Within HSE06+rVV10 on r2SCAN+rVV10 geometries, single Zr atom on free-standing ML 1H-MoSe2 with a pair of nearest-neighbour vacant Se columns (remark: the same calculation in r2SCAN+rVV10 missed its lab check) is found to have an energy at the top of the pass-through barrier, relative to the atom far from the sheet of -6.54 eV and a transition-state energy for passing through the sheet, relative to an adatom on the pristine sheet of -3.96 eV.
one Cl atom on freestanding h-BN monolayer with a 4-atom nanopore (one B and its 3 nearest neighbours missing) was studied in r2SCAN+rVV10 (remark: not checked against measurements; roughly relaxed, and needn't be a minimum or a saddle), where its constrained energy at the widest channel's bottleneck relative to the free atom equals 0.96 eV.
single Ca atom on free-standing ML 1H-WSe2 with a pair of nearest-neighbour vacant Se columns was studied in HSE06+rVV10 on r2SCAN+rVV10 geometries (remark: the same calculation in r2SCAN+rVV10 missed its lab check; an electronic state is unsure; the highest hop lies on one face, not in the crossing), where its energy at the top of the pass-through barrier, relative to the atom far from the sheet equals -1.96 eV and its transition-state energy for passing through the sheet, relative to an adatom on the pristine sheet equals -1.22 eV.
Within r2SCAN+rVV10, one In atom on free-standing pristine monolayer InSe (remark: this method missed its lab check; may not be converged) is found to have an energy at the top of the pass-through barrier, relative to the atom far from the sheet of 0.49 eV.
one Zn atom on free-standing monolayer 1T-PtSe2 with one Pt vacancy was studied in HSE06+rVV10 on r2SCAN+rVV10 geometries (remark: the same calculation in r2SCAN+rVV10 missed its lab check; may not be converged; the highest hop lies on one face, not in the crossing), where its energy at the top of the pass-through barrier, relative to the atom far from the sheet equals -0.28 eV and its transition-state energy for passing through the sheet, relative to an adatom on the pristine sheet equals -0.09 eV.
Within rev-vdW-DF2 on r2SCAN+rVV10 geometries, one Re atom on free-standing monolayer 1H-WS2 with O in place of one S of the upper face (remark: the same calculation in r2SCAN+rVV10 missed its lab check) is found to have an energy at the top of the pass-through barrier, relative to the atom far from the sheet of 0.91 eV and a transition-state energy for passing through the sheet, relative to an adatom on the pristine sheet of 2.26 eV.
Within r2SCAN+rVV10, single Nb atom on freestanding pristine monolayer 1T-PtS2 (remark: this method missed its lab check) is found to have an energy at the top of the pass-through barrier, relative to the atom far from the sheet of -4.05 eV and an E_f of the penetration transition state (μ_Nb = bulk Nb) of 2.71 eV.
Within HSE06-D3(BJ) on r2SCAN+rVV10 geometries, the system of one C atom and a single unsupported 1H-MoS2 sheet without defects (remark: r2SCAN+rVV10 missed the one such barrier measured; bonds of the sheet break open; partly strain, at r2SCAN+rVV10's lattice constant) is found to have a ΔE from the free atom to the saddle point for through-sheet diffusion of -1.72 eV.
Within r2SCAN+rVV10, one Cl atom on free-standing monolayer 1H-MoS2 with O in place of one S of the upper face (remark: r2SCAN+rVV10 missed the one such barrier measured; bonds of the sheet break open; new bonds form within the sheet) is found to have a ΔE from the free atom to the saddle point for through-sheet diffusion of 6.43 eV, a transition-state energy for passing through the sheet, relative to ½ Cl2 of 7.72 eV and an energy relative to an adatom on the pristine sheet, at the transition state for passing through of 7.25 eV.
isolated Sr atom on defective free-standing ML 1T-HfS2 (one V_S, upper S sublayer) was studied in HSE06+rVV10 on r2SCAN+rVV10 geometries (remark: the same calculation in r2SCAN+rVV10 missed its lab check; the path didn't fully converge), where its energy at the top of the pass-through barrier, relative to the atom far from the sheet equals 0.22 eV and its transition-state energy for passing through the sheet, relative to an adatom on the pristine sheet equals 3.54 eV.
Within HSE06+rVV10 on r2SCAN+rVV10 geometries, Y single atom on free-standing 1H-phase MoS2 monolayer with one Re dopant occupying one Mo site (remark: the same calculation in r2SCAN+rVV10 missed its lab check) is found to have an energy at the top of the pass-through barrier, relative to the atom far from the sheet of -0.35 eV and a transition-state energy for passing through the sheet, relative to an adatom on the pristine sheet of 2.24 eV.
one Sc atom on free-standing pristine monolayer InSe was studied in rev-vdW-DF2 on r2SCAN+rVV10 geometries (remark: the same calculation in r2SCAN+rVV10 missed its lab check), where its energy at the top of the pass-through barrier, relative to the atom far from the sheet equals -2.39 eV.